Crystal, Symmetry, Functional, Result
orthorhombic SnLa₆S₄, Cmcm, r²SCAN+rVV10, La–S nearest-neighbor distance 2.86 Å; La–Sn nearest-neighbor distance 3.21 Å
tetragonal Ga₅Rh₄Ru, P4/mmm, r2SCAN, Rh–Ga nearest-neighbor distance 2.57 Å; Ru–Ga nearest-neighbor distance 2.57 Å
Li2La3In4, C2/m, r2SCAN, Li–In nearest-neighbor distance 2.89 Å; La–In nearest-neighbor distance 3.36 Å
triclinic SnGaBa₄, P1̄, r2SCAN, first-neighbor distance r(Ga–Ga) 2.56 Å; Ba–Ga nearest-neighbor distance 3.45 Å; Ba–Sn nearest-neighbor distance 3.52 Å